DFT results

## reaction Rh(EtCp)(cod)* + O* → Rh(EtCp)* + cyclo[CH(O)CH2CH2CHCHCH2CH2CH]* on Rh(100), cod: 1,5-cyclooctadiene
harmonic transition-state theory on r2SCAN+rVV10//rev-vdW-DF2 results
remark: the same calculation in rev-vdW-DF2 missed its lab check on barriers; an adsorbed state has a lower form, perhaps behind a barrier; only an estimate, as no saddle converged
log10 of the forward rate constant in site⁻¹ s⁻¹ at 200 °C and unit coverages: -21.8
log10 of the forward rate constant in site⁻¹ s⁻¹ at 300 °C and unit coverages: -15.7
log10 of the forward rate constant in site⁻¹ s⁻¹ at 400 °C and unit coverages: -11.4

## the reaction PH2* → PH* + H* on Al-terminated Ni2Al3(10-11)
harmonic transition-state theory on RPBE//rev-vdW-DF2 results
log10 of the forward rate coefficient in s⁻¹ at 200 °C: 5.0
log10 of the forward rate coefficient in s⁻¹ at 300 °C: 6.4
log10 of the forward rate coefficient in s⁻¹ at 400 °C: 7.4
lg(k_rev/s⁻¹) at 300 °C, site-normalised, unit coverages: 1.8

## MoF5* + SiH3* → MoF4* + SiH3F* on Mo5Si3(110) (Si termination)
harmonic transition-state theory on optB88-vdW//rev-vdW-DF2 results
remark: the same calculation in rev-vdW-DF2 missed its lab check on barriers
log10 of the forward rate constant in site⁻¹ s⁻¹ at 200 °C and unit coverages: -5.4
log10 of the forward rate constant in site⁻¹ s⁻¹ at 300 °C and unit coverages: -2.1
log10 of the forward rate constant in site⁻¹ s⁻¹ at 400 °C and unit coverages: 0.3
lg(k_rev/s⁻¹) at 300 °C, site-normalised, unit coverages: -2.6

## Ir(acac)(CO)2_ad → Ir(CH3C(O)CC(CH3)O)(CO)2_ad + H_ad on iridium (211) bearing 4.4 preadsorbed Al per nm², 1.82 nm² cell, acac: acetylacetonate
harmonic transition-state theory on RPBE//rev-vdW-DF2 results
remark: an adsorbed state may be short-lived; only an estimate, as no saddle converged; may be too fast, as any rise to the separated fragments isn't counted
log10 of the forward rate coefficient in s⁻¹ at 200 °C: 1.6
log10 of the forward rate coefficient in s⁻¹ at 300 °C: 3.1
log10 of the forward rate coefficient in s⁻¹ at 400 °C: 4.1

## the reaction NH3* + I* → NH2* + HI* on W(110)
harmonic transition-state theory on rev-vdW-DF2 results
remark: this method missed its lab check on barriers; a lower path, on which other bonds change too, may exist
log10 of the forward rate constant in site⁻¹ s⁻¹ at 200 °C and unit coverages: -8.0
log10 of the forward rate constant in site⁻¹ s⁻¹ at 300 °C and unit coverages: -4.4
log10 of the forward rate constant in site⁻¹ s⁻¹ at 400 °C and unit coverages: -1.8
lg(k_rev/s⁻¹) at 300 °C, site-normalised, unit coverages: 8.2

## C2H2* → 2 CH* on N-precovered, Si-terminated Mo3Si(110) (11.8 N nm⁻²), 1.35 nm² cell
harmonic transition-state theory on r2SCAN+rVV10//rev-vdW-DF2 results
remark: the same calculation in rev-vdW-DF2 missed its lab check on clean surfaces' barriers; the surface itself rearranges; the layer rearranges into a higher form than its reference, and a lower one may exist; the layer has a lower arrangement that the search missed; the layer rearranges into a lower form than its reference; may include a further rebuilding of the surface
log10 of the forward rate coefficient in s⁻¹ at 200 °C: 2.3
log10 of the forward rate coefficient in s⁻¹ at 300 °C: 4.1
log10 of the forward rate coefficient in s⁻¹ at 400 °C: 5.4
lg(k_rev/s⁻¹) at 300 °C, site-normalised, unit coverages: -7.2

## CF2C(O)CC(CF)O* dissociating to CC(O)CC(CF2)O* + F* on Al/Cu-terminated η2-CuAl(001) (b < c < a)
harmonic transition-state theory on optB88-vdW//rev-vdW-DF2 results
remark: the same calculation in rev-vdW-DF2 missed its lab check on barriers; no saddle, as the path falls straight to the products
log10 of the forward rate coefficient in s⁻¹ at 200 °C: 12.3
log10 of the forward rate coefficient in s⁻¹ at 300 °C: 12.3
log10 of the forward rate coefficient in s⁻¹ at 400 °C: 12.3
lg(k_rev/s⁻¹) at 300 °C, site-normalised, unit coverages: -9.4

## C54-TiSi2(111) surface step SiH3Cl(a) → SiH2Cl(a) + H(a) (Si-terminated, 10.3 CH3/nm² preadsorbed), 1.36 nm² cell
harmonic transition-state theory on rev-vdW-DF2 results
remark: this method missed its lab check on clean surfaces' barriers; the surface itself rearranges; the layer rearranges into a lower form than its reference; the layer has a lower arrangement that the search missed; counts from the reactant's rearranged layer; the top may be too high, as its layer is in a higher form than the reactant's; may include a further rebuilding of the surface; the barrier may be too low, as DFT didn't follow the whole path
log10 of the forward rate coefficient in s⁻¹ at 200 °C: -9.5
log10 of the forward rate coefficient in s⁻¹ at 300 °C: -6.0
log10 of the forward rate coefficient in s⁻¹ at 400 °C: -3.6

## SiBr2N(CH3)2_ad → SiBrN(CH3)2_ad + Br_ad on the (010) facet of ScSi terminated by both Sc and Si (axis lengths c < a < b)
harmonic transition-state theory on rev-vdW-DF2 results
remark: this method missed its lab check on barriers; a reactant or product has no intact minimum; further bonds break past the saddle
log10 of the forward rate coefficient in s⁻¹ at 200 °C: 11.8
log10 of the forward rate coefficient in s⁻¹ at 300 °C: 12.0
log10 of the forward rate coefficient in s⁻¹ at 400 °C: 12.1

## Ru(CH3CH(CH2)CH3)F4* -> Ru(CH3C(CH2)CH3)F4* + H* on RuAl(110), Al/Ru terminated
harmonic transition-state theory on optB88-vdW//rev-vdW-DF2 results
remark: the same calculation in rev-vdW-DF2 missed its lab check on barriers
log10 of the forward rate coefficient in s⁻¹ at 200 °C: 5.9
log10 of the forward rate coefficient in s⁻¹ at 300 °C: 7.1
log10 of the forward rate coefficient in s⁻¹ at 400 °C: 7.9
lg(k_rev/s⁻¹) at 300 °C, site-normalised, unit coverages: 2.8

## SiH3SiH2SiH2* → SiH2SiH2* + SiH3* on Co/Si-terminated CoSi2(110)
harmonic transition-state theory on rev-vdW-DF2 results
remark: this method missed its lab check on barriers; a bond is so stretched that an adsorbate may be little more than its pieces; the barrier may be far too high, as the path may not begin at the reactant's lowest pose; no saddle, as the path falls straight to the products
log10 of the forward rate coefficient in s⁻¹ at 200 °C: 7.1
log10 of the forward rate coefficient in s⁻¹ at 300 °C: 8.0
log10 of the forward rate coefficient in s⁻¹ at 400 °C: 8.7

## *(CH3)3CNH2 → *(CH3)3CNH + *H on CO*-precovered Mo(110), 10.7 CO* nm⁻², 1.12 nm² cell
harmonic transition-state theory on RPBE//rev-vdW-DF2 results
remark: may be too fast, as any rise to the separated fragments isn't counted
log10 of the forward rate coefficient in s⁻¹ at 200 °C: -24.9
log10 of the forward rate coefficient in s⁻¹ at 300 °C: -18.7
log10 of the forward rate coefficient in s⁻¹ at 400 °C: -14.4
log10(sr) at 300 °C, with sr the reactive sticking coefficient without blocking by the layer: -35.2